Calculated properties

With DFT-PBEsol, we obtain for the band of the Si-O stretch of OH bonded to Hf and Si (one mode per cell) at the reacting site before the step O-HfCl3* + MeOH → O-HfCl2(OMe)* + HCl (earlier: HfCl4 binds at O-H and loses Cl as HCl) on alpha-cristobalite SiO$_2$ (101) surface carrying 4.9 × 10¹⁴ single silanols/cm² (1.6 nm² cell) (remark: not checked against measurements; less sure, as it couples to atoms that were held; rough, from few k-points) an IR intensity per cell summed over both in-plane directions of 280 km/mol.